Within HSE06+D3(BJ), monoclinic C6N6O3 (P21, No. 4) ((001) plane strained biaxially by +1.5%) (remark: doubtful: the cell may not be fully relaxed) is found to have an average electron effective mass of 2.47 m0.